ZrTiO4 (space group Pmmm), +2% uniaxial strain along [001] by PBE (remark: doubtful) -> electron effective mass 1.11 m_0
tetragonal YBiAl2O6 (space group I-42m, no. 121) by PBE -> electron effective mass 0.31 m_0
In3Ga5N8 (space group P3m1) by PBE (remark: doubtful: the gap is so narrow that the bands may be inverted) -> electron effective mass 0.06 m_0
Bi3AsSe6, sheet, +4.8% uniaxial strain along a shortest lattice vector by PBE -> electron effective mass 0.12 m_0
hexagonal Lu2ScAlO6 (space group P-6m2, no. 187) by PBEsol -> electron effective mass 0.85 m_0
rhombohedral GeSi4C5 (space group R3m, no. 160), in the unit cell of SnSi4C5 by GFN1-xTB (tight binding) -> electron effective mass 0.43 m_0
tetragonal HfGeZrTiO8 (space group I-4, no. 82), (001)-plane biaxial strain: +1.6% by r2SCAN -> electron effective mass 2.64 m_0
trigonal Cu2InGaO4 (space group P-3m1, no. 164) by PBE -> electron effective mass 0.44 m_0
orthorhombic HfZr3O8 (space group Amm2, no. 38), (010)-plane biaxial strain: -1% by r2SCAN -> electron effective mass 0.85 m_0
ZnSnO2 (space group P4mm) by LDA (remark: doubtful) -> electron effective mass 0.33 m_0
monoclinic SiGe (space group P21/m, no. 11) by GFN1-xTB (tight binding) (remark: doubtful) -> electron effective mass 0.31 m_0
GaAlP2 (space group P3m1) by GLLB-SC (remark: doubtful) -> electron effective mass 0.37 m_0
Cs2NaAlCl6 (space group Fm-3m), -3% biaxial strain in the (001) plane, other dimensions held by PBEsol -> electron effective mass 0.44 m_0
monoclinic Al4PAs2Sb (space group Cm, no. 8) by PBEsol (remark: doubtful) -> electron effective mass 0.33 m_0
SrAl2B2O7 (space group R32) by PBE+D3(BJ) -> electron effective mass 0.53 m_0
hexagonal Y2O3 (space group P-3m1, no. 164), P = 2.5 GPa by PBE -> electron effective mass 0.80 m_0
tetragonal YScInN3 (space group I4mm, no. 107) by LDA (remark: doubtful) -> electron effective mass 0.26 m_0
Y2O2Te (space group I4/mmm), -1% biaxial strain in the (001) plane by PBE -> electron effective mass 1.99 m_0
rhombohedral Mg2GeSiO6 (space group R3, no. 146) by PBE+D3(BJ) -> electron effective mass 0.39 m_0
monoclinic Ge2STe (space group Cm, no. 8), under biaxial strain of +2% in the (001) plane, other dimensions fixed by PBE -> electron effective mass 0.22 m_0
tetragonal CdIn2Te4 (space group I-4, no. 82), in the unit cell of CdGa2Te4 by rSCAN -> electron effective mass 0.18 m_0 [experimental value: unstrained CdIn2Te4 (I-4): electron mass = 0.15 m_e (approximate, thermoelectric power)]
InB3N4 (space group P-43m) by LDA -> electron effective mass 0.86 m_0
CsAuAgCl3 (space group Ama2), +2.4% biaxial strain in the (001) plane by BLYP -> electron effective mass 0.88 m_0
antifluorite K2Te, +6.75% [001]/[110] shear strain by r²SCAN+D3(BJ) -> electron effective mass 0.31 m_0